Computed values

| Formula | System | Theory | Remark | ²⁹Si Fermi contact term [MHz] | ²⁹Si dipolar hyperfine coupling T (A∥ = a<sub>iso</sub> + 2T) [MHz] |
|---|---|---|---|---|---|
| 4H-CSi | C-site Cl neighboring Si-site Ga, 4H polytype, charge +1, spin 1/2, on the hexagonal site of C and the hexagonal site of Si, about Cs symmetry, nucleus: Si with 4 C at 1.87 to 1.90 Å, 3.15 Å from the atom with the most spin, mean of 2 alike | DFT-HSE06 | the isotropic part lacks core polarization | -22.6 | -1.43 |